DFT results

Task: estimate the r²SCAN+rVV10//rev-vdW-DF2 result for the elementary step AlHI₂* → AlI₂* + H* at the Al/Ir-terminated (110) surface of IrAl (remark: this method puts whole depositions too far uphill; a bond is so stretched that an adsorbate may be little more than its pieces).
Answer: reaction energy (each species adsorbed separately) -0.11 eV

Q: What does optB88-vdW//rev-vdW-DF2 give for the reaction CH2CHCHO* → CHCHCHO* + H* on Cu(111) (remark: not checked against measurements)?
A: The reaction energy (each species adsorbed separately) is 0.58 eV.

Q: What does rev-vdW-DF2//r²SCAN+rVV10 give for the reaction [C6H5N]H* + Hf(MeCp)2Me(OMe) → [C6H5N]Hf(MeCp)2(OMe)* + CH4 (Hf(MeCp)2Me(OMe) = methoxo(methyl)bis(methylcyclopentadienyl)hafnium) at a full inhibitor layer of aniline (bound by aniline → C6H6N* + ½ H2; 2.0 per nm²) on clean tungsten (110) surface (1.48 nm² surface unit cell) (remark: not checked against measurements)?
A: The reaction energy (from the separated reactants to the adsorbed products) is -1.78 eV and the reaction energy (from the separated reactants to the separated products) is -1.55 eV.

Q: What does RPBE//rev-vdW-DF2 give for *HCOOH → *COOH + *H over Mo(321) (remark: not checked against measurements)?
A: The reaction energy (each species adsorbed separately) is -0.54 eV.